α-quartz silicon dioxide, Al_Si–Sn_Si, charge 0, spin 1/2, about C1 symmetry, nucleus: Si with 4 O at 1.59 to 1.62 Å, 3.34 Å from the atom with the most spin
functional: HSE
remark: HSE06, which gave the structure, may spread the hole too far
local spin population from Voronoi analysis: -0.001 electrons

monoclinic hafnium dioxide, La_Hf–Cuᵢ, charge +1, spin 1/2, about C1 symmetry, nucleus: O with 1 Cu at 1.91 Å, 2 Hf at 2.14 to 2.15 Å and 1 La at 2.42 Å, 1.91 Å from the atom with the most spin
functional: PBEsol on HSE06 geometries
remark: the sign means little, as η is near 1
CQ(¹⁷O): 4.27 MHz